Computed values

At the r2SCAN on HSE06 geometries level, zirconium-site tantalum adjacent to zirconium-site yttrium in monoclinic ZrO2 [P21/c] (charge +1, spin 1/2, about C1 symmetry, nucleus: O with 3 Zr at 2.03 to 2.18 Å, 2.77 Å from the atom with the most spin) (remark: in a test radical the isotropic part was over 25% off the all-electron value) shows a ¹⁷O isotropic hyperfine coupling constant of -13.1 MHz and a ¹⁷O anisotropic hfi parameter (A∥ − a)/2 of -12.4 MHz.
According to r2SCAN on HSE06 geometries, hafnium-site indium adjacent to hydrogen at an interstitial site in monoclinic HfO2 (charge +1, spin 1/2, about C1 symmetry, nucleus: O with 2 Hf at 2.07 to 2.11 Å and 1 O at 2.32 Å, with the most spin) (remark: in a test radical the isotropic part was over 25% off the all-electron value) has a ¹⁷O isotropic hyperfine coupling constant of -79.0 MHz and a ¹⁷O anisotropic hfi parameter (A∥ − a)/2 of -88.6 MHz.
At the r2SCAN on HSE06 geometries level, aluminum-site rhodium in sapphire (Al2O3) (charge -3, spin 1/2, about C1 symmetry, nucleus: O with 3 Al at 1.78 to 1.88 Å, 2.56 Å from the atom with the most spin) (remark: this charge is never the stable one; in a test radical the isotropic part was over 25% off the all-electron value) shows a ¹⁷O isotropic hyperfine coupling constant of -19.0 MHz and a ¹⁷O anisotropic hfi parameter (A∥ − a)/2 of -3.63 MHz.